| Formula | Symmetry | Case | Method | Surface energy of the lowest termination of (001) at the C-rich limit [J/m²] | Work function of the lowest termination of (001) at the C-rich limit [eV] |
|---|---|---|---|---|---|
| Nb2GaC MAX phase | P63/mmc | face: (0 0 1), rich: C | r2SCAN meta-GGA | 1.80 | 4.39 |